Within r²SCAN+rVV10, NaAgAl2Se4 (I-4) is found to have a bulk modulus K of 47 GPa.
Be₈Ge₈P₁₅N (P1) was studied in DFT-r2SCAN, where its bulk modulus K equals 94 GPa.
Within DFT-r2SCAN, NiAs-type PtBi is found to have a bulk modulus K of 119 GPa.
VNi₅ (P2/m) was studied in DFT-r2SCAN, where its bulk modulus K equals 218 GPa.
HfTa₂MoRe₄ (I4/mmm) was studied in DFT-r2SCAN, where its bulk modulus K equals 283 GPa.
Within DFT-r2SCAN, Fe₅Co₆Al (Immm) is found to have a bulk modulus K of 201 GPa.
AlGeAsO₆ (Pmn2₁) was studied in DFT-r2SCAN, where its bulk modulus K equals 206 GPa.
Within DFT-r2SCAN, VS (Pmmn) is found to have a bulk modulus K of 91 GPa.
TiWN₂ (P6̄m2) was studied in DFT-r2SCAN, where its bulk modulus K equals 335 GPa.
Pr4Bi2O (I4/mmm) was studied in r²SCAN+rVV10, where its bulk modulus K equals 71 GPa.
Within r²SCAN+U, NiF₃ (R3̄) is found to have a bulk modulus K of 57 GPa.
Ba₄Sr₅Mn₈TiO₂₇ (R3m) was studied in DFT-r2SCAN, where its bulk modulus K equals 89 GPa.
Within DFT-r2SCAN, LiTeOF₅ (P1) is found to have a bulk modulus K of 17 GPa.
Within DFT-r2SCAN, Ag₂Mg₂O₃ (R3̄m) is found to have a bulk modulus K of 142 GPa.
Within DFT-PBEsol, Y₄Pt₂N (Fd3̄m) is found to have a bulk modulus K of 113 GPa.
Within r²SCAN+rVV10, Hf₂Si₂SbTe (P4/nmm) is found to have a bulk modulus K of 68 GPa.
Within DFT-r2SCAN, La₂MgSi₂ (P4/mbm) is found to have a bulk modulus K of 65 GPa.
Li3Ge (Fm-3m) was studied in DFT-r2SCAN, where its bulk modulus K equals 35 GPa.
Within DFT-r2SCAN, Sc6AsS5 (C2/m) is found to have a bulk modulus K of 103 GPa.
Within r²SCAN+rVV10, K₃SnPo₃ (P2₁/c) is found to have a bulk modulus K of 15 GPa.
Ge (Cmcm) was studied in r²SCAN+rVV10, where its bulk modulus K equals 64 GPa. As measured, Ge (diamond structure, Fd-3m) has a bulk modulus of 77 GPa (single crystal).
La2WO6 (I41/acd) was studied in DFT-r2SCAN, where its bulk modulus K equals 105 GPa.
Sc₂Zr₆N₇ (Fm3̄m) was studied in DFT-r2SCAN, where its bulk modulus K equals 227 GPa.
Ta₂CrFeC₃ (Cm) was studied in DFT-r2SCAN, where its bulk modulus K equals 189 GPa.